DFT results

HfZnP (P3m1) by PET-MAD, harmonic, on a structure that the potential relaxed and DFT didn't => wavenumber of the lowest-lying q = 0 optical phonon computed with an ML potential (negative for an unstable mode) 10 cm⁻¹, highest Γ-point phonon frequency without LO-TO splitting (machine-learning potential) 386 cm⁻¹, MLIP-predicted frequency of the softest cell-doubling mode (negative for an unstable mode) 5 cm⁻¹, largest imaginary phonon frequency from a machine-learning potential (given as negative, 0 if none) 0 cm⁻¹, maximum phonon frequency (machine-learning potential) 400 cm⁻¹, MLIP-predicted mean phonon wavenumber 194 cm⁻¹
VSi2P4 (R3m) by r2SCAN (remark: the magnetic order is undecided) => maximum local magnetic moment 0.91 μB, saturation magnetisation μ_0M_s 0.09 T, FM stabilisation energy against the most favourable competing order 0.0 meV per magnetic atom
NiGe3 (P-3m1), spin-paired calculation by r2SCAN => formation energy -0.08 eV atom⁻¹
MgNi4S5 (I4/mmm) by r2SCAN+rVV10 => magnetization M 0.00 μ_B/atom